- Cu_Ta in a-Ta$_{4}$N$_{5}$, averaged over sites: r²SCAN (remark: not checked against measurements; a learned potential made the glass; some hops differ from the host atom's; only 1 site gave a value; sites were chosen for an easy hop of the host's atom) vacancy-mechanism activation energy referenced to Ta self-diffusion, ΔE$_{m}$ − E$_{b}$ with E$_{b}$ positive for attraction -0.09 eV
- Li_Ta in a-Ru$_{50}$Ta$_{50}$, averaged over sites: PBEsol on r²SCAN geometries (remark: the same calculation in r2SCAN missed its lab check; a learned potential made the glass; only 2 sites gave a value; sites were chosen for an easy hop of the host's atom) vacancy-mechanism activation energy referenced to Ta self-diffusion, ΔE$_{m}$ − E$_{b}$ with E$_{b}$ positive for attraction -0.65 eV
- W on Ta's site in amorphous Ni50Ta50, mean over sites: PBEsol on r²SCAN geometries (remark: the same calculation in r2SCAN missed its lab check; a learned potential made the glass; only 2 sites gave a value; sites were chosen for an easy hop of the host's atom) vacancy-mechanism activation energy referenced to Ta self-diffusion, ΔE$_{m}$ − E$_{b}$ with E$_{b}$ positive for attraction 0.72 eV
- Re on Ta's site in amorphous TaN, mean over sites: PBEsol on r²SCAN geometries (remark: not checked against measurements; a learned potential made the glass; other atoms move most in some hops; some hops differ from the host atom's; sites were chosen for an easy hop of the host's atom) vacancy-mechanism activation energy referenced to Ta self-diffusion, ΔE$_{m}$ − E$_{b}$ with E$_{b}$ positive for attraction -0.21 eV
- Mg_Ta in a-Cu$_{50}$Ta$_{50}$, averaged over sites: RPBE on r²SCAN geometries (remark: the same calculation in r2SCAN missed its lab check; a learned potential made the glass; only 1 site gave a value; sites were chosen for an easy hop of the host's atom) vacancy-mechanism activation energy referenced to Ta self-diffusion, ΔE$_{m}$ − E$_{b}$ with E$_{b}$ positive for attraction -1.23 eV
- Ru_Ta in a-Ru$_{50}$Ta$_{50}$, averaged over sites: r²SCAN (remark: this method missed its lab check; a learned potential made the glass; only 1 site gave a value; sites were chosen for an easy hop of the host's atom) vacancy-mechanism activation energy referenced to Ta self-diffusion, ΔE$_{m}$ − E$_{b}$ with E$_{b}$ positive for attraction 0.28 eV
- Mo_Ta in a-TaN, averaged over sites: r²SCAN (remark: not checked against measurements; a learned potential made the glass; other atoms move most in some hops; some hops don't start from their lowest state; the electronic state varies in some hops; some hops differ from the host atom's; sites were chosen for an easy hop of the host's atom) vacancy-mechanism activation energy referenced to Ta self-diffusion, ΔE$_{m}$ − E$_{b}$ with E$_{b}$ positive for attraction -0.17 eV
- Mo_Ta in a-Ni$_{50}$Ta$_{50}$, averaged over sites: r²SCAN (remark: this method missed its lab check; a learned potential made the glass; only 2 sites gave a value; sites were chosen for an easy hop of the host's atom) vacancy-mechanism activation energy referenced to Ta self-diffusion, ΔE$_{m}$ − E$_{b}$ with E$_{b}$ positive for attraction 0.60 eV
- Mo_Ta in a-Cu$_{50}$Ta$_{50}$, averaged over sites: r²SCAN (remark: this method missed its lab check; a learned potential made the glass; some hops don't start from their lowest state; only 2 sites gave a value; sites were chosen for an easy hop of the host's atom) vacancy-mechanism activation energy referenced to Ta self-diffusion, ΔE$_{m}$ − E$_{b}$ with E$_{b}$ positive for attraction 0.60 eV
- Ir_Ta in a-Ni$_{50}$Ta$_{50}$, averaged over sites: RPBE on r²SCAN geometries (remark: the same calculation in r2SCAN missed its lab check; a learned potential made the glass; only 2 sites gave a value; sites were chosen for an easy hop of the host's atom) vacancy-mechanism activation energy referenced to Ta self-diffusion, ΔE$_{m}$ − E$_{b}$ with E$_{b}$ positive for attraction 1.05 eV
- B_Ta in a-Ru$_{50}$Ta$_{50}$, averaged over sites: RPBE on r²SCAN geometries (remark: the same calculation in r2SCAN missed its lab check; a learned potential made the glass; some hops differ from the host atom's; only 1 site gave a value; sites were chosen for an easy hop of the host's atom) vacancy-mechanism activation energy referenced to Ta self-diffusion, ΔE$_{m}$ − E$_{b}$ with E$_{b}$ positive for attraction -0.58 eV
- Ir_Ta in a-Ru$_{50}$Ta$_{50}$, averaged over sites: RPBE on r²SCAN geometries (remark: the same calculation in r2SCAN missed its lab check; a learned potential made the glass; only 1 site gave a value; sites were chosen for an easy hop of the host's atom) vacancy-mechanism activation energy referenced to Ta self-diffusion, ΔE$_{m}$ − E$_{b}$ with E$_{b}$ positive for attraction 0.32 eV
- Mo_Ta in a-Ru$_{50}$Ta$_{50}$, averaged over sites: r²SCAN (remark: this method missed its lab check; a learned potential made the glass; only 2 sites gave a value; sites were chosen for an easy hop of the host's atom) vacancy-mechanism activation energy referenced to Ta self-diffusion, ΔE$_{m}$ − E$_{b}$ with E$_{b}$ positive for attraction 0.32 eV
- Ag_Ta in a-Ru$_{50}$Ta$_{50}$, averaged over sites: PBEsol on r²SCAN geometries (remark: the same calculation in r2SCAN missed its lab check; a learned potential made the glass; only 2 sites gave a value; sites were chosen for an easy hop of the host's atom) vacancy-mechanism activation energy referenced to Ta self-diffusion, ΔE$_{m}$ − E$_{b}$ with E$_{b}$ positive for attraction -0.18 eV
- Pt_Ta in a-Ta$_{4}$N$_{5}$, averaged over sites: r²SCAN (remark: not checked against measurements; a learned potential made the glass; other atoms move most in some hops; some hops don't start from their lowest state; some hops differ from the host atom's; sites were chosen for an easy hop of the host's atom) vacancy-mechanism activation energy referenced to Ta self-diffusion, ΔE$_{m}$ − E$_{b}$ with E$_{b}$ positive for attraction 0.36 eV
- W on Ta's site in amorphous Cu50Ta50, mean over sites: r²SCAN (remark: this method missed its lab check; a learned potential made the glass; some hops don't start from their lowest state; only 2 sites gave a value; sites were chosen for an easy hop of the host's atom) vacancy-mechanism activation energy referenced to Ta self-diffusion, ΔE$_{m}$ − E$_{b}$ with E$_{b}$ positive for attraction 0.73 eV
- Rh_Ta in a-Ir$_{45}$Ta$_{55}$, averaged over sites: RPBE on r²SCAN geometries (remark: the same calculation in r2SCAN missed its lab check; a learned potential made the glass; only 2 sites gave a value; sites were chosen for an easy hop of the host's atom) vacancy-mechanism activation energy referenced to Ta self-diffusion, ΔE$_{m}$ − E$_{b}$ with E$_{b}$ positive for attraction 0.62 eV
- K_Ta in a-TaN, averaged over sites: r²SCAN (remark: not checked against measurements; a learned potential made the glass; other atoms move most in some hops; some hops don't start from their lowest state; some hops differ from the host atom's; only 1 site gave a value; sites were chosen for an easy hop of the host's atom) vacancy-mechanism activation energy referenced to Ta self-diffusion, ΔE$_{m}$ − E$_{b}$ with E$_{b}$ positive for attraction -2.00 eV
- Rh on Ta's site in amorphous Ta50N32O18, mean over sites: r²SCAN (remark: not checked against measurements; a learned potential made the glass; some hops end in hardly any well; some hops differ from the host atom's; sites were chosen for an easy hop of the host's atom) vacancy-mechanism activation energy referenced to Ta self-diffusion, ΔE$_{m}$ − E$_{b}$ with E$_{b}$ positive for attraction 0.17 eV
- Al_Ta in a-Cu$_{50}$Ta$_{50}$, averaged over sites: r²SCAN (remark: this method missed its lab check; a learned potential made the glass; only 2 sites gave a value; sites were chosen for an easy hop of the host's atom) vacancy-mechanism activation energy referenced to Ta self-diffusion, ΔE$_{m}$ − E$_{b}$ with E$_{b}$ positive for attraction -0.10 eV